Calculated properties

| crystal | system | method | remark | E(+1/-1) − EV, with EV of amorphous Al₂O₃ [eV] |
|---|---|---|---|---|
| substitutional Si on an Al site near the amorphous Al₂O₃/amorphous SiO₂ interface | interface 2, depth 0.1 Å into a-Al₂O₃, 4 oxygen neighbors | r²SCAN | one site in one model; the glass itself may hold the carrier; includes a wider rearrangement of the stack; not converged with the cell's size; the same calculation in HSE06 missed its lab check | 3.59 |